DFT results

According to HSE06, Hf-site Sr neighboring Hf-site Sc (Sr_Hf–Sc_Hf) in HZO (HfZrO4) (Pc) (polar orthorhombic phase, Hf and Zr in alternate (001) planes, charge 0, spin 1/2, about C1 symmetry, nucleus: O with 1 O at 2.08 Å, 2 Zr at 2.19 to 2.32 Å and 2 Hf at 2.20 to 2.25 Å, 2.08 Å from the atom with the most spin) (remark: a lower, rearranged state exists) has a ¹⁷O isotropic hyperfine coupling constant of -73.8 MHz, an A_dip(¹⁷O) (A∥ = A_iso + 2A_dip) of -57.0 MHz, a ¹⁷O quadrupolar coupling constant C_Q of -5.23 MHz, an asymmetry parameter of the electric-field-gradient (EFG) tensor of 0.27, a site spin magnetisation (Voronoi-cell integration) of 0.344 electrons and an atomic s spin population ρ_s (PAW sphere) of 0.011 electrons.

At the HSE06 level, O-site N neighboring Hf-site Mg (N_O–Mg_Hf) in m-hafnia (charge 0, spin 1/2, on the O site with 3 Hf at a mean 2.08 Å, about C1 symmetry, nucleus: Hf with 6 O at 2.04 to 2.27 Å and 1 N at 2.24 Å, 2.24 Å from the atom with the most spin) (remark: the isotropic part lacks core polarization) shows a Hf-177 isotropic HFCC of -22.9 MHz and a dipolar ¹⁷⁷Hf hyperfine coupling constant T (A∥ = a_iso + 2T) of -0.85 MHz.